{"compound": "p(2×2) asymmetric-dimer reconstruction of clean Si(100)", "system": "C atom (bonded to 3 H and Si; one of 3 alike) of intact adsorbed SiMe3(OMe), surface concentration Γ = 0.85 nm⁻²", "method": "r²SCAN+rVV10", "remark": "at best metastable, as a reacted form is lower", "internuclear distance of the carbon-hydrogen bond [Å]": 1.09, "internuclear distance of the carbon-silicon bond [Å]": 1.85, "height z (z = 0 at the top heavy atom of the adsorbate-free surface) [Å]": 3.0}
{"compound": "germanium", "system": "(C_{Ge} + N_{Ge}) complex, at the measured lattice, charge -3, atom: Ge with 1 N at 1.87 Å and 3 Ge at 2.44 to 2.45 Å, 1.9 Å from the defect", "method": "r²SCAN ΔSCF", "remark": "such values missed their lab check; one k-point can split like atoms by about 0.3 eV", "change in germanium 2p binding energy from its perfect-crystal value [eV]": -0.18, "Ge 2p BE shift due to initial-state effects, relative to the perfect lattice [eV]": -0.34, "screening contribution to the Ge 2p binding-energy shift with respect to the pristine crystal [eV]": 0.16}
{"compound": "pair of bare Ru(0001) and, as its reference, amorphous InGaZnO4 with 6.9 OH/nm²", "system": "initial uptake of bis(ethylcyclopentadienyl)ruthenium with no inhibitor, precursor supplied at 10 Pa", "method": "transition-state theory on optB88-vdW//r²SCAN+rVV10 (no better than guessing on published processes)", "remark": "r2SCAN+rVV10 missed its lab check on sticking probabilities; first steps on ideal surfaces, not a film's selectivity; one patch of a glass that a learned potential made; the limits are for a further step that takes 1 s or no time; the slab has a lower form; this approach missed its lab check on selectivity; uptake on Ru(0001) may be too high", "lower bound on the base-10 logarithm of the uptake rate on Ru(0001) relative to InGaZnO4 at 150 °C": 0.0, "upper limit of log10 of the uptake rate on Ru(0001) over that on InGaZnO4 at 150 °C": 15.8}
{"compound": "α-quartz silica", "system": "(C_{Si} + P_{Si}) complex, charge 0, spin 1/2, about C1 symmetry, nucleus: O with 1 C at 1.35 Å and 1 Si at 1.62 Å, 1.35 Å from the atom with the most spin", "method": "HSE06", "remark": "this charge is never the stable one", "isotropic ¹⁷O hyperfine constant A_iso [MHz]": -19.1, "anisotropic ¹⁷O hyperfine coupling constant b (A∥ = a + 2b) [MHz]": -16.5, "¹⁷O nuclear quadrupole coupling e²Qq/h [MHz]": -9.43, "quadrupolar asymmetry parameter ηQ": 0.27, "atomic spin population (Voronoi partitioning) [electrons]": 0.088, "PAW-sphere s spin population of the atom [electrons]": 0.002}
{"compound": "I_Mo in MoSi2(110) (tetragonal, Mo/Si termination, site depth 0.1 Å)", "system": "I does not stay on-site when relaxed", "method": "rev-vdW-DF2", "remark": "metastable, as the impurity lies lower away from the site", "height of the iodine atom over the uppermost atoms of the pristine surface [Å]": 1.92, "off-site displacement of I [Å]": 2.02, "d_min(I–Si) [Å]": 3.25, "I Bader charge [e]": -0.38, "largest shift in a host atom's position [Å]": 0.10}
{"compound": "an isolated pair of neutral Kr and Sn atoms", "system": "lowest electronic state found, head-on collision, by centre-of-mass energy", "method": "scalar-relativistic CCSD(T)", "remark": "not checked against measurements", "minimum approach distance at an energy of 1000 eV [Å]": 0.682, "minimum approach distance at an energy of 3000 eV [Å]": 0.4787}
{"compound": "the reaction CH3NH2* → CH2NH2* + H* on Rh(111)", "method": "harmonic transition-state theory on rev-vdW-DF2", "remark": "this method missed its lab check on barriers", "log10 of the forward rate coefficient in s⁻¹ at 200 °C": 5.8, "log10 of the forward rate coefficient in s⁻¹ at 300 °C": 6.9, "log10 of the forward rate coefficient in s⁻¹ at 400 °C": 7.7, "log10 kb (s⁻¹ per site, unit coverages) at 300 °C": 5.7, "log10 of the fraction of gas-phase collisions with the surface that lead to reaction at 300 °C": 0.0}
{"compound": "beta-gallium oxide", "space_group": "C2/m", "system": "(V_{O} + V_{O}) complex, on O bonded to 3 Ga at 1.91 Å on average and O bonded to 3 Ga at 1.87 Å on average, magnetization 1 μB per cell at charge +1 and 0 μB per cell at charge 0, not the lowest-energy form at charge 0", "method": "DD-r²SCAN", "remark": "one charge is never the lowest (negative U); one vibration describes it poorly; the host also self-traps holes; such barriers missed their lab check, and real ones can be far lower", "Marcus barrier for valence-band hole capture by the 0 charge state [eV]": 1.24}
{"compound": "Si dangling bond with two N and one O back bonds near the Si(001)/Si4O5N2 interface", "system": "4.1 Å into the amorphous Si4O5N2 from interface 1, total charge 0, reaction: Si-H → bare Si + H on a nearby anion", "method": "HSE06 + transition-state theory with a kT/h prefactor", "remark": "one path at one site in one model; an end point may not be fully relaxed; more than one step, with one saddle converged; not checked against measurements", "zero-point-corrected log10 of the reverse reaction rate in s⁻¹ at 125 °C": -3.3, "zero-point-corrected log10 of the reverse reaction rate in s⁻¹ at 400 °C": 3.5}
{"compound": "non-crystalline Ta2O5 with 4.7 surface OH groups per square nanometer", "system": "reaction Ru(tmm)(CO)3 → Ru(tmm)(CO)2* + CO (Ru(tmm)(CO)3 = tricarbonyl(trimethylenemethane)ruthenium) at a full inhibitor layer of aniline (bound by aniline + OH* → C6H6N* + H2O; 3.9 per nm²), in-plane cell area 1.27 nm², pressure of the gas 10 Pa", "method": "transition-state theory on rev-vdW-DF2//r²SCAN+rVV10", "remark": "not checked against measurements; from a constrained structure, not a true saddle; one patch of a glass that a learned potential made; the final products' energy is unknown; the slab has a lower form; with estimated vibrations", "lg(r_net / s⁻¹) per site, competing pathways excluded, T = 150 °C": -46.9, "lg(r_net / s⁻¹) per site, competing pathways excluded, T = 250 °C": -38.1, "lg(r_net / s⁻¹) per site, competing pathways excluded, T = 350 °C": -32.1}
{"compound": "gaseous SnEt3Cl", "system": "name: chlorotriethyltin", "method": "binary-encounter-Bethe (BEB) theory on Hartree-Fock orbitals with an ωB97M-V threshold", "remark": "not checked against measurements", "peak electron-impact total ionization cross section (TICS) [Å²]": 23.7, "electron energy at the ionization cross section maximum [eV]": 70}
{"compound": "Ta3AlC2", "space_group": "P63/mmc", "method": "r²SCAN", "remark": "not checked against measurements", "dimensionless electron–phonon coupling λel-ph": 0.0790, "λtr along the a axis": 0.0771, "λtr along the c axis": 0.0797, "Allen-Dynes logarithmic average phonon frequency [meV]": 22.4}
{"compound": "SiPh(OMe)3 adsorbed on bare W(110)", "system": "coverage 0.67 per nm², intact", "method": "r²SCAN+rVV10", "remark": "this method missed its lab check", "energy of adsorption, negative when adsorption is favorable [eV]": -4.71}
{"compound": "O2 adsorbate on a hydroxylated monoclinic HfO2(001) surface with a bridging OH coverage of 7.6 per nm²", "system": "molecular adsorption, coverage 0.95 nm⁻²", "method": "r²SCAN+rVV10", "remark": "not checked against measurements", "energy of adsorption, negative when adsorption is favorable [eV]": -0.22}
{"compound": "gaseous Al(SiH3)Cl", "system": "name: chloro(silyl)aluminium", "method": "CCSD(T)//ωB97X-D3(BJ)", "remark": "not checked against measurements", "vertical ionization energy [eV]": 7.62, "adiabatic ionisation energy [eV]": 6.79, "electron affinity at the fixed neutral geometry [eV]": 1.46, "adiabatic electron affinity Eea [eV]": 1.92, "negative-ion vertical detachment energy [eV]": 2.29}
{"compound": "ring opening of SiF2O(SiH2O)2 (a cluster model for strained SiO2) by H3PO4 in water at the Si–O bond of SiF2-O", "system": "1 M etchant, 3 more waters treated explicitly, associative channel", "method": "LC-ωPBE-D3(BJ)/SMD//B3LYP-D4", "remark": "this method missed its lab check", "effective activation Gibbs energy at 25 °C (maximum rise above the lowest preceding minimum, reactants included) [kJ mol⁻¹]": 46.5, "log10(k_Eyring/s⁻¹) per bond at 25 °C with 1 mol/L etchant": 4.7}